DFT results

non-polar orthorhombic (Pbcn) HfO2 with Be on 3.12% of the cation sites and compensating vacancies on 1.56% of the O sites (clamped to the polar phase's (001) plane at -2% biaxial strain, in its own lowest orientation, one quasi-random Hf31BeO63 cell) was studied in r2SCAN+rVV10, where its mean net Bader charge of Be equals 1.76 e, its mean net Bader charge of Hf equals 2.73 e and its mean net Bader charge of O equals -1.37 e.